Q: What does one-shot HSE06 on r²SCAN+rVV10 orbitals and geometries give for a free-standing (001) film of 10 cation layers cut from rutile (P42/mnm) TiO2 (2×2 cell, with 8 HF taken up on each face per 84 Å² cell) (remark: not checked against measurements; these methods wrongly put other TiO2 phases below rutile)?
A: The energy relative to the bulk rutile (P42/mnm) phase and free HF at 0 K is -247.0 meV per cation.